Relaxed structures from a DFT study of Fe on Al's site at the perfect basal screw dislocation in AlN (P63mc)

They can include metastable forms and reference structures, such as a clean host or a free molecule. Learned potentials proposed many of the starting structures, and made any amorphous part.

The defect in the dipole's cell (Al287FeN288, charge +1, net moment 4 μB), relaxed in r2SCAN:
576
Lattice="16.2484 -14.9327 1.5532 16.1962 14.9327 -1.5536 0 0 12.4276" pbc="T T T"
N 22.73 7.17 -0.653
Al 10.133 7.758 -0.601
Al 20.935 7.77 -0.479
N 20.941 9.666 -0.457
N 20.932 4.705 -0.376
Al 11.944 5.282 -0.387
N 11.93 7.181 -0.438
N 17.332 7.18 -0.368
Al 15.537 7.765 -0.361
N 15.539 9.661 -0.361
Al 11.942 10.227 -0.45
Al 17.334 10.252 -0.356
N 15.541 4.689 -0.282
Al 17.332 5.285 -0.294
N 17.328 12.149 -0.286
Al 15.538 12.734 -0.261
N 11.928 2.194 -0.164
Al 20.896 2.812 -0.235
N 17.32 2.198 -0.124
Al 15.529 2.792 -0.134
N 15.558 -0.296 0.117
Al 17.34 0.3 0.088
N 20.935 -0.305 0.164
Al 11.958 0.292 0.158
Al 22.675 0.338 0.186
N 3.772 2.202 0.184
Al 29.059 2.787 0.186
Al 15.555 -2.194 0.264
N 25.398 2.153 0.34
N 11.962 -2.797 0.359
Al 20.946 -2.204 0.373
N 10.2 -0.305 0.352
Al 10.176 -2.19 0.504
Al 7.442 2.793 0.517
N 10.161 -5.273 0.629
Al 22.751 -4.681 0.617
N 22.743 -2.772 0.586
N 7.439 4.691 0.58
Al 25.444 5.267 0.616
N 26.386 -5.269 0.929
Al 6.537 -4.67 0.933
N 9.214 7.179 0.938
Al 23.644 7.766 0.876
N 6.524 -2.772 0.962
Al 26.397 -2.261 1.041
Al 23.653 2.787 1.028
N 23.66 4.676 0.973
Al 9.225 5.274 0.952
N 20.027 7.185 1.091
Al 12.842 7.76 1.123
N 12.845 9.656 1.112
Al 20.03 10.254 1.114
N 28.186 -2.808 1.203
Al 4.734 -2.197 1.173
N 26.404 -0.36 1.234
N 9.178 2.192 1.234
N 12.85 4.691 1.194
Al 20.024 5.294 1.179
N 14.636 7.177 1.194
Al 18.232 7.771 1.177
N 18.235 9.665 1.188
Al 14.641 10.244 1.194
Al 6.481 0.328 1.305
N 18.235 4.695 1.266
Al 14.642 5.28 1.257
N 14.638 12.141 1.277
Al 18.231 12.739 1.276
N 4.72 -0.3 1.375
N 31.779 -0.3 1.44
Al 28.192 0.284 1.429
N 14.628 2.197 1.436
N 20.003 2.198 1.363
Al 12.84 2.794 1.375
Al 18.216 2.797 1.405
Al 1.123 0.3 1.462
N 14.646 -12.743 1.676
Al 18.241 -12.135 1.7
N 12.873 -0.3 1.728
N 18.251 -0.296 1.668
Al 14.651 0.296 1.652
Al 20.027 0.309 1.672
N 28.144 2.174 1.731
N 18.253 -10.236 1.843
N 14.658 -2.788 1.834
Al 18.249 -2.196 1.83
Al 4.681 2.809 1.779
N 12.865 -10.255 1.927
Al 14.66 -9.654 1.858
Al 20.045 -9.64 1.928
N 14.652 -7.759 1.919
Al 18.249 -7.163 1.931
N 18.254 -5.267 1.919
Al 14.655 -4.683 1.917
N 20.043 -2.784 1.929
Al 12.865 -2.196 1.883
N 23.73 -0.287 1.899
Al 9.222 0.278 1.898
N 6.436 2.181 1.938
Al 26.374 2.768 1.892
N 20.045 -7.745 2.015
Al 12.858 -7.169 1.992
N 12.863 -5.278 2.003
Al 20.047 -4.683 1.99
N 9.238 -2.776 2.103
Al 23.678 -2.217 2.145
N 26.365 4.651 2.13
Al 6.503 5.273 2.123
N 9.241 -7.77 2.18
Al 23.665 -7.173 2.231
N 23.673 -5.265 2.197
Al 9.248 -4.674 2.197
N 7.455 -5.266 2.462
Al 25.467 -4.705 2.47
Al 7.456 -2.184 2.504
Al 22.729 5.272 2.538
N 22.731 7.168 2.454
Al 10.134 7.76 2.509
N 25.455 -2.793 2.557
N 10.156 4.689 2.552
Al 20.936 7.77 2.628
N 3.824 -2.783 2.727
N 7.502 -0.29 2.712
N 22.671 2.176 2.722
N 20.935 4.701 2.732
Al 11.944 5.283 2.721
N 11.931 7.181 2.669
N 17.332 7.179 2.739
Al 15.538 7.765 2.747
N 15.539 9.661 2.747
N 20.941 9.666 2.65
Al 11.94 10.234 2.658
Al 29.101 -2.209 2.782
Fe 25.422 0.249 2.8
Al 10.152 2.801 2.776
N 15.542 4.689 2.825
Al 17.332 5.285 2.813
Al 17.334 10.253 2.751
N 17.329 12.149 2.821
Al 15.539 12.735 2.847
N 29.104 -0.31 2.949
N 11.928 2.194 2.942
Al 20.904 2.808 2.874
N 2.026 -0.295 2.99
Al 3.809 0.311 2.977
Al 30.888 0.293 3.013
N 17.32 2.197 2.982
Al 15.53 2.792 2.973
N 17.339 -12.735 3.23
Al 15.554 -12.142 3.245
N 15.559 -0.296 3.223
Al 17.342 0.3 3.195
N 20.961 -0.303 3.27
Al 11.958 0.292 3.265
Al 22.71 0.336 3.342
N 3.773 2.202 3.29
Al 29.064 2.799 3.294
N 15.559 -10.246 3.395
Al 17.352 -9.647 3.403
N 17.35 -2.783 3.392
Al 15.556 -2.194 3.371
N 20.954 -10.225 3.481
Al 11.961 -9.656 3.506
N 17.349 -7.752 3.476
Al 15.554 -7.165 3.471
N 15.557 -5.271 3.471
Al 17.35 -4.68 3.463
N 11.962 -2.797 3.465
Al 20.952 -2.203 3.48
N 10.2 -0.305 3.459
N 25.399 2.157 3.483
N 11.947 -7.764 3.554
Al 20.956 -7.166 3.585
N 20.963 -5.264 3.561
Al 11.958 -4.687 3.563
Al 10.176 -2.19 3.611
Al 7.442 2.793 3.624
Al 10.156 -7.165 3.714
N 10.161 -5.271 3.735
Al 22.754 -4.677 3.726
N 22.749 -2.767 3.69
N 7.439 4.69 3.687
Al 25.445 5.276 3.726
N 22.751 -7.757 3.761
N 26.389 -5.268 4.038
Al 6.537 -4.669 4.04
N 9.214 7.177 4.045
Al 23.643 7.769 3.982
N 6.524 -2.771 4.069
Al 26.404 -2.227 4.137
N 23.663 4.678 4.084
Al 9.225 5.274 4.059
Al 23.635 2.793 4.171
N 20.027 7.184 4.198
Al 12.841 7.763 4.23
N 12.844 9.659 4.217
Al 20.03 10.254 4.221
N 28.185 -2.796 4.305
Al 4.734 -2.197 4.28
N 26.456 -0.293 4.309
N 9.178 2.192 4.341
N 12.849 4.69 4.301
Al 20.024 5.293 4.285
N 14.635 7.177 4.3
Al 18.232 7.77 4.284
N 18.235 9.665 4.296
Al 14.64 10.246 4.301
Al 6.481 0.328 4.412
N 18.236 4.694 4.373
Al 14.641 5.28 4.363
N 14.637 12.143 4.382
Al 18.231 12.739 4.383
N 4.72 -0.3 4.482
N 31.783 -0.298 4.549
Al 28.233 0.308 4.519
N 14.628 2.197 4.543
N 20.003 2.196 4.469
Al 12.84 2.794 4.482
Al 18.217 2.796 4.512
Al 1.126 0.301 4.571
N 14.648 -12.741 4.782
Al 18.241 -12.134 4.807
N 12.874 -0.3 4.834
N 18.255 -0.297 4.772
Al 14.652 0.296 4.758
Al 20.033 0.307 4.779
N 28.151 2.192 4.837
N 18.253 -10.236 4.949
N 14.658 -2.788 4.941
Al 18.251 -2.196 4.936
Al 4.682 2.809 4.886
N 12.869 -10.248 5.031
Al 14.664 -9.65 4.963
Al 20.046 -9.64 5.035
N 14.653 -7.757 5.025
Al 18.25 -7.162 5.037
N 18.255 -5.267 5.025
Al 14.656 -4.683 5.023
N 20.046 -2.784 5.033
Al 12.866 -2.196 4.99
N 23.752 -0.288 5.031
Al 9.222 0.277 5.005
N 6.436 2.181 5.045
Al 26.385 2.809 5.04
N 20.046 -7.745 5.121
Al 12.859 -7.167 5.098
N 12.863 -5.277 5.108
Al 20.049 -4.682 5.097
N 9.238 -2.776 5.21
N 26.377 4.683 5.232
Al 6.504 5.273 5.229
N 9.241 -7.764 5.284
Al 23.669 -7.169 5.339
N 23.679 -5.259 5.303
Al 9.248 -4.674 5.304
Al 23.681 -2.194 5.256
N 7.455 -5.265 5.568
Al 25.473 -4.682 5.575
Al 7.456 -2.184 5.611
Al 22.726 5.278 5.65
N 22.73 7.171 5.561
Al 10.133 7.763 5.614
N 25.469 -2.764 5.656
N 10.156 4.688 5.659
Al 20.935 7.771 5.734
N 3.824 -2.783 5.834
N 7.502 -0.29 5.819
N 22.661 2.172 5.827
N 20.934 4.701 5.839
Al 11.944 5.283 5.827
N 11.929 7.182 5.775
N 17.332 7.18 5.845
N 20.941 9.667 5.757
Al 11.939 10.238 5.765
Al 29.097 -2.204 5.892
Al 25.437 0.295 5.91
Al 10.152 2.8 5.883
N 15.541 4.689 5.932
Al 17.332 5.285 5.919
Al 15.537 7.766 5.853
N 15.538 9.661 5.853
Al 17.333 10.253 5.858
N 17.328 12.149 5.928
N 11.928 2.194 6.049
Al 20.899 2.807 5.985
Al 15.537 12.735 5.955
N 2.027 -0.295 6.099
N 29.104 -0.306 6.053
Al 3.809 0.312 6.084
Al 30.888 0.294 6.123
N 17.32 2.197 6.088
Al 15.53 2.791 6.079
N 17.341 -12.734 6.337
N 15.56 -0.296 6.329
Al 17.343 0.299 6.3
Al 15.557 -12.14 6.352
N 20.95 -0.305 6.379
Al 11.958 0.292 6.372
Al 22.704 0.322 6.445
N 3.773 2.203 6.397
Al 29.069 2.797 6.409
N 15.56 -10.245 6.501
Al 17.353 -9.647 6.51
N 17.351 -2.783 6.497
Al 15.556 -2.194 6.477
N 20.954 -10.225 6.588
Al 11.971 -9.645 6.613
N 17.349 -7.752 6.582
Al 15.555 -7.164 6.578
N 15.558 -5.271 6.578
Al 17.351 -4.68 6.57
N 11.962 -2.797 6.572
Al 20.953 -2.204 6.587
N 10.2 -0.305 6.566
N 25.398 2.183 6.556
N 11.952 -7.755 6.661
Al 20.956 -7.166 6.692
N 20.964 -5.265 6.667
Al 11.959 -4.687 6.67
Al 10.177 -2.19 6.718
Al 7.442 2.792 6.731
Al 10.157 -7.165 6.822
N 10.162 -5.27 6.841
Al 22.755 -4.676 6.832
N 22.75 -2.771 6.795
N 7.438 4.69 6.793
Al 25.445 5.279 6.833
N 22.752 -7.757 6.866
N 26.386 -5.265 7.142
Al 6.537 -4.668 7.147
Al 23.643 7.77 7.09
N 6.524 -2.771 7.176
N 23.661 4.683 7.189
Al 9.224 5.274 7.165
N 9.214 7.176 7.151
Al 26.407 -2.2 7.267
Al 23.655 2.792 7.257
N 20.027 7.185 7.304
Al 12.84 7.762 7.336
N 12.843 9.657 7.324
Al 20.029 10.255 7.328
N 28.188 -2.8 7.414
Al 4.734 -2.197 7.388
N 26.432 -0.312 7.42
N 9.178 2.192 7.448
N 12.849 4.69 7.407
Al 20.022 5.293 7.392
N 14.635 7.177 7.407
Al 18.231 7.771 7.391
N 18.234 9.665 7.403
Al 14.638 10.246 7.408
Al 6.481 0.328 7.519
N 18.234 4.695 7.48
Al 14.641 5.28 7.47
N 14.635 12.142 7.49
Al 18.229 12.739 7.49
N 4.72 -0.299 7.59
Al 28.19 0.289 7.622
N 14.628 2.196 7.649
N 19.998 2.197 7.576
Al 12.839 2.794 7.588
Al 18.214 2.797 7.618
N 31.781 -0.299 7.658
Al 1.124 0.3 7.679
N 14.653 -12.74 7.889
Al 18.242 -12.134 7.914
N 12.874 -0.3 7.941
N 18.25 -0.297 7.879
Al 14.651 0.296 7.864
Al 20.028 0.307 7.885
N 28.147 2.188 7.941
N 14.658 -2.788 8.047
Al 18.25 -2.196 8.043
Al 4.681 2.809 7.993
N 12.871 -10.246 8.138
N 18.253 -10.236 8.056
Al 14.665 -9.65 8.072
Al 20.046 -9.64 8.141
N 14.655 -7.756 8.132
Al 18.25 -7.163 8.144
N 18.254 -5.267 8.132
Al 14.657 -4.682 8.131
N 20.044 -2.785 8.14
Al 12.866 -2.196 8.097
N 23.733 -0.295 8.139
Al 9.222 0.277 8.112
Al 26.375 2.798 8.122
N 20.046 -7.746 8.228
Al 12.861 -7.165 8.207
N 12.864 -5.275 8.216
Al 20.049 -4.683 8.203
N 6.436 2.181 8.152
N 9.238 -2.776 8.317
N 26.375 4.68 8.337
Al 6.503 5.272 8.336
N 9.24 -7.76 8.391
Al 23.668 -7.17 8.445
N 23.676 -5.263 8.41
Al 9.248 -4.674 8.411
Al 23.677 -2.195 8.363
N 7.455 -5.263 8.675
Al 25.47 -4.683 8.681
Al 7.456 -2.184 8.718
N 22.729 7.172 8.668
Al 10.133 7.759 8.719
N 25.461 -2.777 8.771
N 10.156 4.688 8.766
Al 22.726 5.277 8.753
Al 20.934 7.771 8.841
N 3.823 -2.782 8.941
N 7.502 -0.29 8.926
N 22.658 2.175 8.925
N 20.932 4.703 8.945
Al 11.944 5.282 8.934
N 11.93 7.18 8.882
N 20.94 9.667 8.864
Al 11.937 10.235 8.87
Al 29.094 -2.205 8.998
Al 25.445 0.268 8.988
Al 10.152 2.8 8.989
N 15.541 4.689 9.039
Al 17.331 5.285 9.026
N 17.331 7.18 8.952
Al 15.536 7.766 8.96
N 15.538 9.661 8.96
Al 17.332 10.253 8.965
N 17.326 12.15 9.036
Al 20.899 2.808 9.088
Al 15.534 12.735 9.061
N 2.024 -0.295 9.207
N 29.094 -0.307 9.16
Al 3.807 0.311 9.192
Al 30.876 0.293 9.228
N 11.928 2.194 9.156
N 17.318 2.197 9.195
Al 15.528 2.792 9.186
N 17.342 -12.735 9.444
N 15.557 -0.296 9.436
Al 17.34 0.299 9.407
Al 15.557 -12.141 9.461
N 20.942 -0.304 9.487
Al 11.958 0.292 9.479
Al 22.697 0.325 9.537
N 3.772 2.202 9.505
Al 29.062 2.792 9.51
N 15.561 -10.245 9.609
Al 17.353 -9.647 9.618
N 17.35 -2.784 9.604
Al 15.556 -2.194 9.584
N 20.954 -10.225 9.695
Al 11.968 -9.648 9.72
N 17.35 -7.752 9.69
Al 15.555 -7.165 9.686
N 15.557 -5.271 9.685
Al 17.35 -4.68 9.677
N 11.962 -2.797 9.679
Al 20.949 -2.204 9.694
N 10.2 -0.305 9.673
N 25.397 2.174 9.655
N 11.952 -7.756 9.767
Al 20.955 -7.167 9.798
N 20.961 -5.267 9.774
Al 11.959 -4.687 9.777
Al 10.177 -2.19 9.825
Al 7.442 2.792 9.838
Al 10.157 -7.165 9.929
N 10.162 -5.27 9.949
Al 22.752 -4.679 9.936
N 22.743 -2.776 9.903
N 7.438 4.69 9.901
Al 25.446 5.275 9.937
N 22.751 -7.759 9.973
N 26.386 -5.272 10.248
Al 23.643 7.768 10.196
Al 6.537 -4.669 10.254
N 6.524 -2.771 10.283
Al 23.657 2.793 10.345
N 23.66 4.682 10.293
Al 9.224 5.273 10.272
N 9.213 7.177 10.258
Al 26.402 -2.207 10.372
N 20.026 7.186 10.412
Al 12.841 7.76 10.442
N 12.843 9.655 10.431
Al 20.03 10.254 10.435
N 28.185 -2.803 10.522
Al 4.734 -2.197 10.494
N 26.422 -0.318 10.543
N 12.849 4.69 10.515
Al 20.022 5.294 10.498
N 14.636 7.176 10.514
Al 18.231 7.771 10.498
N 18.234 9.665 10.509
Al 14.638 10.245 10.514
Al 6.481 0.328 10.626
N 9.178 2.192 10.555
N 18.233 4.695 10.586
Al 14.641 5.28 10.577
N 14.632 12.143 10.598
Al 18.23 12.739 10.596
N 4.72 -0.3 10.696
Al 28.181 0.286 10.726
N 19.996 2.199 10.682
Al 12.839 2.794 10.696
Al 18.213 2.798 10.725
N 31.772 -0.299 10.766
Al 1.119 0.3 10.786
N 14.628 2.197 10.757
N 14.65 -12.74 10.996
Al 18.241 -12.135 11.022
N 12.873 -0.3 11.048
N 18.246 -0.297 10.987
Al 14.651 0.296 10.972
Al 20.02 0.309 10.988
N 28.145 2.183 11.048
Al 18.248 -2.196 11.15
Al 4.681 2.809 11.1
N 12.869 -10.249 11.246
N 18.253 -10.236 11.164
Al 14.663 -9.652 11.179
Al 20.045 -9.641 11.249
N 14.654 -7.758 11.239
N 18.253 -5.268 11.239
Al 14.656 -4.683 11.238
N 14.658 -2.788 11.155
N 20.042 -2.786 11.248
Al 12.866 -2.196 11.204
N 23.721 -0.301 11.245
Al 9.222 0.277 11.219
Al 26.372 2.788 11.218
N 20.045 -7.746 11.335
Al 12.86 -7.168 11.314
Al 18.249 -7.163 11.251
N 12.863 -5.277 11.324
Al 20.047 -4.684 11.309
N 6.436 2.181 11.259
N 9.238 -2.776 11.424
N 26.371 4.67 11.445
Al 6.503 5.272 11.443
N 9.241 -7.763 11.498
N 23.672 -5.266 11.517
Al 9.248 -4.675 11.518
Al 23.67 -2.2 11.465
Al 23.666 -7.173 11.551
N 7.455 -5.265 11.782
Al 25.466 -4.695 11.783
Al 7.456 -2.185 11.825
N 25.453 -2.788 11.877
N 10.156 4.689 11.873
Al 22.727 5.274 11.857
N 3.824 -2.783 12.048
N 7.502 -0.29 12.033
N 22.656 2.179 12.028
Al 29.09 -2.209 12.103
Al 25.414 0.262 12.079
Al 10.152 2.801 12.097
N 2.025 -0.296 12.312
N 29.074 -0.31 12.276
Al 3.808 0.311 12.298
Al 30.87 0.291 12.337
N 17.339 -12.735 12.551
Al 15.553 -12.143 12.567
N 15.559 -10.247 12.717
Al 17.352 -9.648 12.725
N 17.35 -2.783 12.713
N 20.954 -10.225 12.802
Al 11.965 -9.654 12.826
N 17.349 -7.753 12.797
Al 15.554 -7.166 12.793
N 15.557 -5.272 12.792
Al 17.35 -4.68 12.784
N 11.95 -7.761 12.875
Al 20.954 -7.167 12.905
N 20.96 -5.266 12.882
Al 11.958 -4.688 12.884
Al 10.156 -7.168 13.036
N 22.75 -7.758 13.081
